Simulation summary

[PET-OMat-S (machine-learned potential)] LiMnNaO8Ta3 in R3m, no. 160: C11 = 95.09 GPa, C12 = 219.0 GPa, C13 = 73.79 GPa, C33 = 141.7 GPa, C44 = -3.05 GPa, maximum zone-centre vibrational frequency of the computational cell = 662.1 cm^-1
[GGA-PBEsol] Co2PdNi3 in P3m1, under -3% of biaxial strain in the (0001) plane: a-axis lattice constant = 2.449 Å, c = 12.43 Å
[r²SCAN] ordered Si0.5Ge0.25Sn0.25 in P3m1, no. 156, neutral H at an interstitial site, 32-atom supercell: density of electronic states g(E) within roughly 0.4 eV on either side of the Fermi level = 0.115 states/eV per atom
[PET-OMAD-S (machine-learned potential)] ordered InP0.5Sb0.5 in R3m, no. 160: cell volume per atom = 29.8 Å³ per atom